According to r2SCAN meta-GGA, Cs$_2$NaAu$_6$Bi (Fm-3m, #225) has a cell volume per atom of 33.3 Å³ per atom.
According to r2SCAN meta-GGA, Hf3Nb2N4 (R-3m) has a modulus of rigidity of 86.4 GPa and an E of 234 GPa.
At the r2SCAN+rVV10 level, CrVAsBr$_2$ (P-3m1, #164) shows a ΔH$_f$ of -0.86 eV/atom.
According to r2SCAN+rVV10, UO2(OH)2·H2O (Cm) has a cell volume per atom of 11.7 Å³ per atom.